DFT results

[HSE] hexagonal Pt3Cu (P63/mmc): electronic density of states near the Fermi level (within about 0.2 eV) = 0.553 states/eV per atom
[GGA-PBEsol] trigonal PtTe2 (P-3m1), -1% [11-20] uniaxial strain (remark: doubtful: it relaxed to a cell whose proportions differ from the given one's by over 8%): electronic density of states near the Fermi level (within about 0.2 eV) = 0.421 states/eV per atom, average v_F = 5.801 10⁵ m/s, ΔE vs. the undeformed cell = 0.973 meV/atom, uniaxial stress σ (positive in tension) = -1.170 GPa